Simulation summary

1. YNb3C3 in P1: r²SCAN enthalpy of formation -0.63 eV atom⁻¹
2. gold vanadium antimonide Au₂VSb in C2/m, monoclinic: r2SCAN+rVV10 enthalpy of formation -0.02 eV atom⁻¹
3. GaHf2O4 in Pmn21: r²SCAN enthalpy of formation -3.16 eV atom⁻¹
4. TiMn3RuP4 in P21/m: r2SCAN+rVV10 enthalpy of formation -0.69 eV atom⁻¹
5. BaGa3SbO5 in Pm: r²SCAN enthalpy of formation -1.98 eV atom⁻¹
6. yttrium platinum telluride Y₂Pt₂Te₅ in C2/m, monoclinic: r2SCAN+rVV10 enthalpy of formation -1.08 eV atom⁻¹
7. LaFe₂SbO₆ in Cmc2₁, orthorhombic: r²SCAN enthalpy of formation -2.11 eV atom⁻¹
8. In₂Ge₂Te₅ in Imm2, orthorhombic: r2SCAN+rVV10 enthalpy of formation -0.17 eV atom⁻¹
9. Zr₆O₂N in Pnnm, orthorhombic: r²SCAN enthalpy of formation -1.76 eV atom⁻¹
10. palladium silver silicide Pd₅Ag₂Si₃ in Pm, monoclinic: r²SCAN enthalpy of formation -0.46 eV atom⁻¹
11. CsInO2 in I-42d: r²SCAN enthalpy of formation -1.68 eV atom⁻¹
12. Cd₃TeO₅ in P2₁, monoclinic: r2SCAN+rVV10 enthalpy of formation -1.26 eV atom⁻¹
13. copper osmium oxide CuOs₂O₆ in P4₂/mnm, tetragonal: r2SCAN+U enthalpy of formation -1.12 eV atom⁻¹
14. indium rhodium vanadium oxide InRhVO₆ in P4₂nm, tetragonal: r²SCAN enthalpy of formation -1.67 eV atom⁻¹
15. chromium iron phosphide Cr₂FeP₃ in P2₁/c, monoclinic: r²SCAN enthalpy of formation -0.48 eV atom⁻¹
16. Ca-La-Mg compound CaLa₃Mg₅ in P4/nmm, tetragonal: r²SCAN enthalpy of formation -0.12 eV atom⁻¹